DFT results

Task: estimate the DFT (PBEsol) result for GeSc₂Se₂Te₂ [C2, No. 5].
Answer: formation energy -1.0 eV atom⁻¹

Task: estimate the DFT (PBEsol) result for B₂NP [P-4m2, No. 115].
Answer: wavenumber of the lowest-lying optical phonon at the Brillouin zone centre (negative if imaginary) 399.8 cm^-1

Task: estimate the PBE0@PBE result for SrAl₂ZrO₆ [Imm2, No. 44] (6 GPa).
Answer: calculated electronic band gap 6.2 eV

Task: estimate the Stillinger-Weber (force field) result for Cd₆SSe₅ [Cm, No. 8].
Answer: volume per atom 27 Å3/atom

Task: estimate the r2SCAN meta-GGA result for Pb₂FeNbO₆ [P4/mmm, No. 123] (biaxially strained by +1.5% in the (100) plane).
Answer: electronic density of states near the Fermi level (within about 0.2 eV) 0.104 states/eV per atom, spin polarization near the Fermi level -49.53 % and maximum local spin moment 4.061 μ_B
When unstrained PbFe0.5Nb0.5O3 (alloy, rhombohedral perovskite, R3) is measured, the ordered moment is 0.8 μB (polycrystal, for Fe, 77 K, neutron diffraction).

Task: estimate the DFT (PBE) result for hexagonal GeO₂ (-0.75% [11-20] uniaxial strain).
Answer: average transverse strain 0.179 %

Task: estimate the DFT (PBEsol) result for GeZnO₂ [P3m1, No. 156].
Answer: volume per atom 14 Å3/atom

Q: What does GW (G₀W₀@PBE) give for Al₃P₂As [P3m1, No. 156]?
A: The calculated electronic band gap is 2.0 eV.